First-principles data

According to r2SCAN on HSE06 geometries, an Au-for-Al substitution (Au<sub>Al</sub>) in alpha-alumina (space group No. 167) (charge -1, spin 1/2, about C1 symmetry, nucleus: O with 3 Al at 1.81 to 1.93 Å and 1 Au at 2.05 Å, 2.05 Å from the atom with the most spin) (remark: in a test radical the isotropic part was over 25% off the all-electron value) has an isotropic ¹⁷O hyperfine coupling a of -48.2 MHz and an axial ¹⁷O hyperfine coupling b (A∥ = a + 2b) of -20.5 MHz.

At the DD-PBE0 on HSE06 geometries level, the H–W complex (H<sub>i</sub>–W<sub>Hf</sub>) in HZO (HfZrO<sub>4</sub>) (space group No. 7) (polar orthorhombic phase, Hf and Zr in alternate (001) planes, charge -1, spin 1, about C1 symmetry, nucleus: O with 1 W at 2.10 Å, 1 Hf at 2.14 Å and 1 Zr at 2.14 Å, 2.1 Å from the atom with the most spin) shows an isotropic ¹⁷O hyperfine coupling a of -0.32 MHz, an axial ¹⁷O hyperfine coupling b (A∥ = a + 2b) of -2.92 MHz, a quadrupole coupling eQVzz/h of ¹⁷O of -2.42 MHz and a net spin on the atom (in its Voronoi cell) of 0.066 electrons.

At the r2SCAN on HSE06 geometries level, P on Si's site next to a vacancy of Si in HfSiO4 (space group I41/amd) (charge 0, spin 1/2, about C1 symmetry, nucleus: O with 1 Si at 1.63 Å and 2 Hf at 2.13 to 2.23 Å, 2.66 Å from the atom with the most spin) (remark: in a test radical the isotropic part was over 25% off the all-electron value) shows an isotropic ¹⁷O hyperfine coupling a of -8.37 MHz and an axial ¹⁷O hyperfine coupling b (A∥ = a + 2b) of -3.80 MHz.

At the PBEsol on HSE06 geometries level, the vacancy–F complex (V<sub>O</sub>–F<sub>O</sub>) in zircon (ZrSiO<sub>4</sub>) (charge -2, spin 1/2, about Cs symmetry, nucleus: O with 1 Si at 1.63 Å and 2 Zr at 2.06 to 2.34 Å, 2.34 Å from the atom with the most spin, mean of 2 alike) shows an isotropic ¹⁷O hyperfine coupling a of -0.71 MHz, an axial ¹⁷O hyperfine coupling b (A∥ = a + 2b) of -2.18 MHz, a quadrupole coupling eQVzz/h of ¹⁷O of -2.99 MHz and a net spin on the atom (in its Voronoi cell) of 0.019 electrons.

At the HSE06 level, the Al–Al complex (Al<sub>Y</sub>–Al<sub>Y</sub>) in cubic yttrium oxide (space group No. 206) (charge -1, spin 1/2, on the Y site with 6 O at a mean 2.28 Å and the Y site with 6 O at a mean 2.28 Å, about C1 symmetry, nucleus: O with 1 Al at 1.86 Å and 3 Y at 2.37 to 2.40 Å, 2.4 Å from the atom with the most spin) shows an isotropic ¹⁷O hyperfine coupling a of -19.4 MHz, an axial ¹⁷O hyperfine coupling b (A∥ = a + 2b) of -2.22 MHz, a quadrupole coupling eQVzz/h of ¹⁷O of -2.10 MHz, a field-gradient asymmetry η of 0.49, a net spin on the atom (in its Voronoi cell) of 0.048 electrons and a net s spin on the atom (in its PAW sphere) of 0.002 electrons.

At the r2SCAN on HSE06 geometries level, the O–Hf complex (O<sub>i</sub>–Hf<sub>Ga</sub>) in β-gallium oxide (charge 0, spin 1/2, on the Ga site with 6 O at a mean 2.00 Å, about C1 symmetry, nucleus: O with 3 Ga at 1.81 to 1.96 Å, 4.41 Å from the atom with the most spin) (remark: this charge is never the stable one; in a test radical the isotropic part was over 25% off the all-electron value) shows an isotropic ¹⁷O hyperfine coupling a of -16.6 MHz and an axial ¹⁷O hyperfine coupling b (A∥ = a + 2b) of -5.47 MHz.

At the DD-PBE0 on HSE06 geometries level, Ba on Hf's site next to Sn on Hf's site in monoclinic HfO2 (space group P21/c) (charge -1, spin 1/2, about C1 symmetry, nucleus: O with 1 Sn at 1.99 Å, 1 O at 2.04 Å, 2 Hf at 2.08 to 2.85 Å and 1 Ba at 2.48 Å, 2.04 Å from the atom with the most spin) shows an isotropic ¹⁷O hyperfine coupling a of -68.7 MHz, an axial ¹⁷O hyperfine coupling b (A∥ = a + 2b) of -71.4 MHz, a quadrupole coupling eQVzz/h of ¹⁷O of 5.89 MHz and a net spin on the atom (in its Voronoi cell) of 0.423 electrons.

At the DD-PBE0 on HSE06 geometries level, Ca on Zr's site next to Si on Zr's site in monoclinic ZrO2 (space group P21/c) (charge -1, spin 1/2, about C1 symmetry, nucleus: O with 3 Zr at 2.03 to 2.14 Å, 2.73 Å from the atom with the most spin) (remark: this charge is never the stable one) shows an isotropic ¹⁷O hyperfine coupling a of -5.78 MHz, an axial ¹⁷O hyperfine coupling b (A∥ = a + 2b) of -4.95 MHz, a quadrupole coupling eQVzz/h of ¹⁷O of -0.49 MHz and a net spin on the atom (in its Voronoi cell) of 0.028 electrons.

At the DD-PBE0 on HSE06 geometries level, Rh on Ti's site in rutile TiO2 (space group P42/mnm) (charge +2, spin 3/2, about C2 symmetry, nucleus: O with 1 Rh at 1.95 Å and 2 Ti at 1.96 to 1.99 Å, 1.95 Å from the atom with the most spin, mean of 2 alike) (remark: the ground state is unsure) shows an isotropic ¹⁷O hyperfine coupling a of -1.97 MHz, an axial ¹⁷O hyperfine coupling b (A∥ = a + 2b) of 3.84 MHz, a quadrupole coupling eQVzz/h of ¹⁷O of -4.00 MHz and a net spin on the atom (in its Voronoi cell) of 0.123 electrons.

According to DD-PBE0 on HSE06 geometries, the Ti–B complex (Ti<sub>Mg</sub>–B<sub>Mg</sub>) in rock-salt magnesium oxide (charge +2, spin 1/2, about C1 symmetry, nucleus: O with 5 Mg at 2.09 to 2.16 Å and 1 Ti at 2.10 Å, 2.1 Å from the atom with the most spin) has an isotropic ¹⁷O hyperfine coupling a of 0.63 MHz, an axial ¹⁷O hyperfine coupling b (A∥ = a + 2b) of -3.57 MHz, a quadrupole coupling eQVzz/h of ¹⁷O of 0.49 MHz and a net spin on the atom (in its Voronoi cell) of 0.025 electrons.

At the DD-PBE0 on HSE06 geometries level, a vanadium-for-Ti substitution in antiferrodistortive strontium titanate (charge 0, spin 1/2, about C1 symmetry, nucleus: O with 1 V at 1.93 Å, 1 Ti at 1.96 Å and 2 Sr at 2.67 to 2.73 Å, 1.93 Å from the atom with the most spin) (remark: some of the distortion may be the host's own) shows an isotropic ¹⁷O hyperfine coupling a of 2.31 MHz, an axial ¹⁷O hyperfine coupling b (A∥ = a + 2b) of -5.08 MHz, a quadrupole coupling eQVzz/h of ¹⁷O of -2.22 MHz and a net spin on the atom (in its Voronoi cell) of 0.024 electrons.

According to r2SCAN on HSE06 geometries, Co on La's site in hexagonal La2O3 (space group P-3m1) (charge +2, spin 3, about Cs symmetry, nucleus: O with 1 Co at 1.79 Å and 3 La at 2.61 to 2.77 Å, 1.79 Å from the atom with the most spin) (remark: a lower, rearranged state exists; in a test radical the isotropic part was over 25% off the all-electron value) has an isotropic ¹⁷O hyperfine coupling a of -14.6 MHz and an axial ¹⁷O hyperfine coupling b (A∥ = a + 2b) of 1.66 MHz.